## hydrogenated amorphous silicon (a-Si:H) containing 10% hydrogen (H12Si108 supercell), reaction Si-H + CH3OH → Si-OCH3 + H2 of one molecule with one Si-H bond, at one representative 1.5 Å bond, attacked Si with bond lengths Si–H 1.50 Å and Si–Si 2.38, 2.39 and 2.41 Å, leaving H bonded to 1 Si
r2SCAN+rVV10 results
remark: not checked against measurements; a learned potential made the glass; some cells of the glass have a lower form
relative energy ΔE of the reactant complex (free gas + empty glass = 0): -0.19 eV

## silicon-rich a-SiN:H ([H] = 13 at.%, cell composition Si52N56H16), reaction Si-N + HBr → Si-Br + H-N of one molecule with one Si-N bond, at one 1.74 Å bond picked for a low transition state and for a low product, with the attacked Si bonded to 2 N and 2 Si, and the leaving N to 1 H and 2 Si at angles of 113° and 138° to the bond
r2SCAN+rVV10 results
remark: not checked against measurements; the glass is a bond-switching model
relative energy ΔE of the reactant complex (free gas + empty glass = 0): -0.33 eV

## glassy As2Se3, reaction Se-Se + HCl → Se-Cl + H-Se of one molecule with one Se-Se bond, one 2.36 Å Se–Se bond picked for a low transition state, attacked Se bonded to 1 Se and 1 As, leaving Se bonded to 1 Se and 1 As at 99° to the bond
r2SCAN on r2SCAN+rVV10 geometries results
remark: not checked against measurements; a learned potential made the glass
relative energy ΔE of the reactant complex (free gas + empty glass = 0): 0.50 eV

## amorphous SiOCN network in which 11% of the atoms are hydrogen (simulation cell Si40O40N18C10H14), reaction Si-N + CH3OH → Si-OCH3 + H-N of one molecule with one Si-N bond, one representative scissile bond of 1.72 Å making angles of 122° and 127° at N, first shells: 2 O and 2 N around the attacked Si, 3 Si around the leaving N
PBE0-D3(BJ) on r2SCAN+rVV10 geometries results
remark: not checked against measurements; the glass is a bond-switching model
relative energy ΔE of the reactant complex (free gas + empty glass = 0): -0.17 eV

## glassy ZrSiO4, reaction Si-O + NH3 → Si-NH2 + H-O of one molecule with one Si-O bond, single site chosen for a low-energy product: bond length 1.68 Å, Si under attack bound to 4 O, departing O bound to 1 Si and 2 Zr with angles of 101° and 129° to that bond
r2SCAN on r2SCAN+rVV10 geometries results
remark: not checked against measurements; a learned potential made the glass; other bonds change too; the search is unsure in glasses with a metal
relative energy ΔE of the reactant complex (free gas + empty glass = 0): -0.95 eV

## glassy HfSiO4, reaction Si-O + NH3 → Si-NH2 + H-O of one molecule with one Si-O bond, single site picked for low TS energy, d(Si–O) = 1.59 Å, attacked Si coordination 4 O, leaving O coordination 1 Si + 1 Hf, ∠Si–O–Hf = 117°
PBE0-D3(BJ) on r2SCAN+rVV10 geometries results
remark: not checked against measurements; a learned potential made the glass; other bonds change too; the search is unsure in glasses with a metal
relative energy ΔE of the reactant complex (free gas + empty glass = 0): -1.78 eV

## glassy Hf2Si2O5N2, reaction Hf-N + H2 → Hf-H + H-N of one molecule with one Hf-N bond, one bond chosen as representative, 2.46 Å long, coordination 5 O + 3 N at the attacked Hf and 1 Si + 3 Hf at the leaving N, angles to the bond at that N 94°, 94°, 127°
r2SCAN+rVV10 results
remark: not checked against measurements; a learned potential made the glass; the search is unsure in glasses with a metal
relative energy ΔE of the reactant complex (free gas + empty glass = 0): 1.00 eV

## amorphous Si40O70 cell representing SiOₓ at x = 1.75, reaction Si-Si + H2 → Si-H + H-Si of one molecule with one Si-Si bond, at one representative 2.35 Å bond, attacked Si coordinated to 3 O and 1 Si, leaving Si coordinated to 3 O and 1 Si at 105°, 112° and 116° to that bond
rev-vdW-DF2 on r2SCAN+rVV10 geometries results
remark: not checked against measurements; the glass is a bond-switching model
relative energy ΔE of the reactant complex (free gas + empty glass = 0): -0.09 eV